Within r²SCAN on HSE06 geometries, the P_{N}–Mn_{Ga} complex in wurtzite gallium nitride (space group P63mc) (charge +2, spin 1, about C3v symmetry, nucleus: Mn with 3 N at 1.80 Å and 1 P at 2.16 Å, part of the defect and with the most spin) is found to have a spin-up minus spin-down electron count in the atom's Voronoi cell of 2.046 electrons.
Within PBEsol on HSE06 geometries, the N_{O}–Al_{Si} complex in hafnium silicate (space group I41/amd) (charge +3, spin 1/2, about C1 symmetry, nucleus: Hf with 8 O at 2.07 to 2.64 Å, 3.44 Å from the atom with the most spin) is found to have a spin-up minus spin-down electron count in the atom's Voronoi cell of 0.017 electrons.